Computed values

| compound | space group | functional | result |
|---|---|---|---|
| LiSc4Co2 | #166 | PET-OMat-S (machine-learned potential) | cell volume per atom 18.0 Å3/atom |
| AgNi8CuSn2 | #156 | r2SCAN+rVV10 | mean density of states in a window of roughly ±0.4 eV centred on EF 1.015 states/eV per atom |
| Pb2CN2Cl2 | #12 | HSE06+BSE | index of refraction n at a wavelength of 589 nm accounting for electron-hole attraction 2.610 |
| In2Zr2Se3S3 | Pm | PBEsol | mean density of states in a window of roughly ±0.2 eV centred on EF 0.524 states/eV per atom; G_VRH 19.64 GPa; polycrystalline Young's modulus (Hill) 47.42 GPa; Voigt-Reuss-Hill Poisson ratio ν_VRH 0.207; longitudinal acoustic velocity (polycrystalline average) 3.151 km/s; polycrystalline transverse sound velocity 1.915 km/s |